DFT results

RPBE run on Mn diffusion along the Σ5 (001) twist grain boundary in fcc Cu (remark: the same calculation in r2SCAN missed its lab check; may depend on the cell's width) finished: Q along [-130] (formation + migration) = 0.84 eV, activation energy in the easiest direction minus the bulk value = -0.85 eV, activation energy in the easiest direction minus the bulk value, plus the segregation energy = -0.99 eV
PBEsol run on Ru migration along the Σ9 (221)[1-10] symmetrical tilt grain boundary in fcc Rh (remark: the same calculation in r2SCAN missed its lab check) finished: Q along [1-10] (formation + migration) = 2.63 eV, Q along [11-4] (formation + migration) = 2.63 eV
RPBE run on diffusion of Hf along the (10-12)[1-210] symmetric tilt GB in hcp Ru (remark: the same calculation in r2SCAN missed its lab check) finished: Q along [1-210] (formation + migration) = 3.44 eV, Q along [10-1-1] (formation + migration) = 4.40 eV, activation energy in the easiest direction minus the bulk value = -1.07 eV, activation energy in the easiest direction minus the bulk value, plus the segregation energy = -1.91 eV
RPBE run on GB diffusion of Bi in the Σ5 (210)[001] symmetric tilt GB of fcc Ir (remark: the same calculation in r2SCAN missed its lab check) finished: Q along [001] (formation + migration) = 2.89 eV, Q along [1-20] (formation + migration) = 3.35 eV, activation energy in the easiest direction minus the bulk value = -0.36 eV, activation energy in the easiest direction minus the bulk value, plus the segregation energy = -2.79 eV
r2SCAN run on C diffusion along the Σ11 (113)[1-10] symmetric tilt grain boundary in bcc Mo (remark: this method missed its lab check) finished: Q along [1-10] (formation + migration) = 1.90 eV, Q along [33-2] (formation + migration) = 4.31 eV, activation energy in the easiest direction minus the bulk value = 0.58 eV, activation energy in the easiest direction minus the bulk value, plus the segregation energy = -2.49 eV